DFT results

[HISS] tetragonal LiAgGa2S4 (I-42m) (remark: without LO-TO splitting): maximum zone-center phonon frequency (no LO-TO splitting) = 393 cm⁻¹
[rev-vdW-DF2] monoclinic Sr2Bi3 (C2/m): mean density of states in a window of roughly ±0.4 eV centred on EF = 0.410 states/eV per atom
[OFR2] Y4MoAl3 (I4/mmm), on the lattice of Sc4MoAl3: mean density of states in a window of roughly ±0.2 eV centred on EF = 0.634 states/eV per atom
[DFT-PBEsol] rhombohedral GaAl2BP4 (R3m), in the GaAl2BAs4 lattice: minimum optical phonon frequency ω_min at the Γ point (imaginary modes negative) = 78.80 cm⁻¹
[rVV10] trigonal NbGaN2 (P3m1): atomic volume = 13 Å³ per atom
[PET-MAD-S 1.6+D3(BJ) (machine-learned potential)] bixbyite In2O3 (Ia-3), +3% biaxial strain in the (111) plane: E_strained − E_unstrained = 17.84 meV/atom, average in-plane stress (tensile positive) = 7.005 GPa
[DFT-PBEsol] tetragonal FeCo2Mg4 (I4/mmm): mean density of states in a window of roughly ±0.2 eV centred on EF = 1.183 states/eV per atom, spin polarisation of the electronic states near the Fermi level = -58.98 %, Voigt–Reuss–Hill shear modulus = 30.27 GPa, aggregate Young's modulus Y (VRH) = 78.33 GPa, stiffness matrix element C11 = 90.57 GPa, stiffness matrix element C12 = 59.11 GPa
[DFT-r2SCAN] hexagonal Cu6InSn (P-6m2), in the Ni6InSn lattice: average nearest-neighbor distance ⟨dNN⟩ = 2.533 Å, ⟨dNN⟩ (Cu site, 12-fold coordination) = 2.603 Å
[DFT-r2SCAN] orthorhombic NbMoGe2Si2 (Amm2): ΔHf = -0.3 eV/atom
[DFT (LDA)] hexagonal Hf2Si (dihafnium silicide) (P6_3/mmc): atomic volume = 17 Å³ per atom
[DFT-PBEsol] TiPdNiIn (F-43m): stiffness matrix element C44 = 62.91 GPa, ν (Hill average) = 0.401, polycrystalline longitudinal sound velocity = 4.807 km s⁻¹, transverse wave speed cT in a polycrystalline solid = 1.951 km s⁻¹, Debye temperature from elastic constants = 266.6 K
[DFT-r2SCAN] trigonal Cs2CoS2F (P-3m1): minimum optical phonon frequency ω_min at the Γ point (imaginary modes negative) = 49.84 cm⁻¹, average high-frequency dielectric constant = 6.890, zero-frequency electronic refractive index (directional average) = 2.625